DFT results

According to HSE06 on r2SCAN geometries, an In atom (bonded to 5 O; 3.97 Å from the defect) at an O vacancy holding two H (charge +2; as one H on metal and a hydroxyl; the missing O was bonded to 2 Ga and 1 Zn; nearest metals Ga at 1.8 Å, Ga at 1.9 Å, Zn at 2.1 Å, Ga at 2.5 Å and Ga at 3.7 Å) in amorphous 2:1:1 indium-gallium-zinc oxide (remark: such values missed their lab check, which had only other elements; a learned potential made the glass) has a C_Q (e²qQ/h) of ¹¹⁵In of 252 MHz.

According to DLPNO-CCSD(T)/CBS//B3LYP-D4 plus ωB97M-V/SMD solvation, the aqueous reaction Si(NH$_{2}$)$_{2}$F-NHSiH$_{3}$ + F⁻ (Si–N cleavage, SiN_x cluster model) (1 further explicit water, etchant at 1 mol/L, associative path) (remark: this method missed its lab check; with so few waters the separated reactants lie too high, so the etchant seems too reactive; ωB97M-V's Si-N barriers are far below those from measured etch rates) has a Gibbs free energy barrier at 25 °C (largest rise from the reactants or any preceding minimum) of 87.9 kJ mol⁻¹ and a log10 of the pseudo-first-order Eyring rate constant per bond in s⁻¹ at 25 °C and 1 mol/L etchant of -2.6.

At the r2SCAN with semicore states level, an O atom (bonded to 2 In and 1 Ga at 1.90 to 2.12 Å) in amorphous In-Ga oxide (In:Ga = 1:1) (defect-free, quenched sample 1) (remark: such values missed their lab check; a learned potential made the glass) shows a ¹⁷O NMR quadrupolar coupling parameter C_Q of 4.56 MHz.

According to HSE06, amorphous In$_{2}$O$_{3}$ with an O vacancy (180-atom cell, configuration 5) (remark: a learned potential made the glass; not checked against measurements) has a long-range diffusion barrier relative to the most stable site, q = +2 of 1.14 eV.